When TaPd2 (Immm) (-0.75% biaxial strain parallel to (100)) is calculated with SevenNet-l3i5 (machine-learned potential) (remark: without LO-TO splitting), the highest optical phonon frequency at Γ is 204 cm^-1.
We ran AM05 on MgZnPt2O6 (R3) (remark: doubtful) and found that its ε∞ (isotropic average) is 9.912 and its isotropically averaged refractive index n(λ → ∞) is 3.148.
When MgZn3SeTe3 (Pmm2) is calculated with B1WC, the calculated minimum vertical band gap is 2.185 eV.
When ScInTeS5 (P1) is calculated with HSE06 hybrid DFT, the calculated band gap is 2.65 eV.
We ran HSE06 hybrid DFT on Ba5Ca3Cd2 (P1) and found that its calculated band gap is 0.00 eV.
We ran r2SCAN+rVV10 on TiTa7 (P4/mmm) and found that its volume is 17.7 Å3/atom.
When Ti4In3 (P6/mmm) is calculated with GGA-PBEsol, the lowest Γ-point phonon frequency excluding acoustic modes (imaginary reported as negative) is 58.35 cm^-1, the phonon contribution to the basal-plane electrical resistivity at room temperature is 41.86 μΩ cm, the phonon-limited electrical resistivity ρc at room temperature is 14.99 μΩ cm, the dimensionless electron–phonon coupling λel-ph is 0.281 and the mean free path le of conduction electrons at room temperature is 8.177 nm.
When FeAuF6 (R-3) (+0.8% biaxial strain parallel to (10-10)) is calculated with BLYP, the magnetic moment per atom is 0.38 μ_B/atom.
When Al4BAs3Sb2 (R3m) is calculated with r2SCAN meta-GGA, the enthalpy of formation is -0.16 eV/atom.
When hexagonal GaP (ε_biax = -2.25% in the (11-20) plane, all other strains zero) is calculated with PET-MAD-S 1.6 (machine-learned potential), the energy relative to the unstrained structure is 13.29 meV/atom and the average of the two in-plane principal stresses (tension taken as positive) is -4.936 GPa.
When Au2Ag2Al (I4/mmm) (in the unit cell of Pd2Ag2Al) is calculated with HSE06 hybrid DFT, the near-Fermi-level density of states (DOS, window half-width ≈ 0.2 eV) is 0.208 states/eV per atom.
When SiO2 (C2) (+0.75% [100] uniaxial strain) is calculated with r2SCAN+D4, the ε∞ (isotropic average) is 1.975 and the isotropically averaged refractive index n(λ → ∞) is 1.405. As measured, unstrained SiO2 (amorphous) has an electronic permittivity of 2.15 (high-frequency dielectric constant) and a refractive index of 1.458 (visible).